When Mn3AgN (P-4m2) is calculated with PBEsol, the total magnetic moment per atom is 0.00 Bohr magnetons per atom.

We ran BEEF-vdW on Fe3GaPb2 (P6/mmm) and found that its total magnetic moment per atom is 0.00 Bohr magnetons per atom.

When TiSiCSn (R3m) is calculated with MS2, the total magnetic moment per atom is 0.44 Bohr magnetons per atom.

When Mg6NbV2Pb3 (C2/m) is calculated with HSE06, the total magnetic moment per atom is 0.31 Bohr magnetons per atom.

When tetragonal Al₃Fe₂Ca (P4/mmm, No. 123) (applied [110]–[001] shear of +2.25%) is calculated with MS2, the total magnetic moment per atom is 0.70 Bohr magnetons per atom.

When rhombohedral barium manganate(V) (Ba₃Mn₂O₈) (R-3m, No. 166) is calculated with MS0, the total magnetic moment per atom is 0.31 Bohr magnetons per atom.

When cubic NiMoNbTa (F-43m, No. 216) (using the TaNbMoRh cell parameters) is calculated with PBEsol, the total magnetic moment per atom is 0.00 Bohr magnetons per atom.

When trigonal MnSeF (P3m1, No. 156) is calculated with r2SCAN+rVV10, the total magnetic moment per atom is 1.33 Bohr magnetons per atom.

When monoclinic In₂CrY₆N₃ (C2/m, No. 12) is calculated with LDA, the total magnetic moment per atom is 0.36 Bohr magnetons per atom.

We ran mBEEF on tetragonal SnGdN (P4/nmm, No. 129) and found that its total magnetic moment per atom is 2.20 Bohr magnetons per atom.

When hexagonal NiRhMo (P6₃/mmc, No. 194) (using the TaRhNi cell parameters) is calculated with HSE06, the total magnetic moment per atom is 0.53 Bohr magnetons per atom.

We ran LDA+U on tetragonal CoAgCuBr₄ (I-4, No. 82) (under uniaxial strain of +1.5% in the [110] direction) and found that its total magnetic moment per atom is 0.43 Bohr magnetons per atom.

We ran GAM on cubic AlV₃ (Pm-3n, No. 223) and found that its total magnetic moment per atom is 0.44 Bohr magnetons per atom.

When CsDyS2 (P63/mmc) is calculated with MS-B86bl, the total magnetic moment per atom is 1.25 Bohr magnetons per atom.

We ran r2SCAN on cubic AlCrMnW (F-43m, No. 216) and found that its total magnetic moment per atom is 0.50 Bohr magnetons per atom.

When trigonal Mn₂LuO₆ (P-31m, No. 162) is calculated with optB88-vdW, the total magnetic moment per atom is 0.56 Bohr magnetons per atom.